{"formula": "Au2Ag", "sg": "Cmcm", "case": "neutral Ag interstitial, 36 atoms/cell", "xc": "hybrid DFT (HSE06)", "remark": "doubtful", "density of states within about 0.4 eV of the Fermi energy [states/eV per atom]": 0.225}
{"formula": "Pr2Ni2O3N", "sg": "Fmmm", "xc": "DFT-PBEsol", "mean atomic volume [Å³ per atom]": 11.7}
{"formula": "antimony trisulfide (Sb2S3)", "sg": "P21/m", "case": "nanosheet, 2-layer-thick film", "xc": "HSE06+D3(BJ)", "computed minimum direct energy gap [eV]": 1.567, "reciprocal of the direction-averaged inverse hole effective mass [m_0]": 0.235, "lab value": "bulk Sb2S3 (Pnma): smallest direct gap = 1.72 eV (single crystal, direct, optical absorption)"}
{"formula": "Ti5Ru6Zn", "sg": "C2/m", "case": "Nb-on-Ti substitution (site 2 of 3), site fraction 1/10", "xc": "DFT-PBEsol", "density of states within about 0.4 eV of the Fermi energy [states/eV per atom]": 0.465}